We ran r²SCAN on a neutral O interstitial in SrInBi2 (P4/mmm) (32-atom cell, from the pure elements) and found that its defect formation energy is -2.2 eV.
When MnAl5 (P21/m) is calculated with r²SCAN, the D(E) averaged from about 0.4 eV below to about 0.4 eV above EF is 0.497 states/eV per atom.
We ran r²SCAN on the Y2ScN3(010) surface (Immm) (9.5 Å thin film) and found that its ionization potential (IP) is 3.3 eV.
When a neutral Au antisite on the Se site in AuGaSe2 (P42/m) (32 atoms per supercell) is calculated with GGA-PBEsol (remark: doubtful: the moment doesn't fit the electron count, so bands are partly filled on this k-mesh), the total spin moment ms of the cell is 0.749 Bohr magnetons and the largest local magnetic moment (spin contribution) is 0.063 Bohr magnetons.
We ran r²SCAN on Ta3V5Mo4Os4 (P-43m) and found that its volume per atom is 15 Å3/atom.
When BaTa2O6 (P-31m) is calculated with GGA-PBEsol, the harmonic average of the effective mass of holes over crystal directions is 1.057 mₑ, the VRH shear modulus G is 38.18 GPa, the E_VRH is 101.1 GPa, the second-order elastic constant C11 is 220.2 GPa and the second-order elastic constant C12 is 118.6 GPa.
We ran r²SCAN on an In substitutional on Sn in ordered MgSn0.5Ge0.5N2 (Pmn21) (sublattice concentration 1/4) and found that its total spin moment ms of the cell is 1 Bohr magnetons and its largest local magnetic moment (spin contribution) is 0.179 Bohr magnetons.
When the (110) surface of BaRu2O8 (C2/m) (14.1 Å film) is calculated with GGA-PBEsol, the calculated band-gap energy is 0.0 eV.
We ran GGA-PBEsol on a B substitutional on C (site 1 of 3) in EuH2C2O6 (Amm2) (sublattice concentration 1/8) and found that its ΔE_sub is -1.5 eV.
We ran r2SCAN+SOC on the Hf2RuSi2(100) surface (P4/mbm) (15.6 Å thin film) and found that its D(E) averaged from about 0.2 eV below to about 0.2 eV above EF is 0.487 states/eV per atom.
We ran v2-sregTM on the Ga3NPSb(11-20) surface (P3m1) (7.5 Å thin film) and found that its conduction band minimum below the vacuum level is 4.3 eV.
When the LaVO4(001) surface (I41/a) (11.9 Å thin film) is calculated with r2SCAN+D3(BJ)-ATM, the conduction band minimum below the vacuum level is 3.7 eV.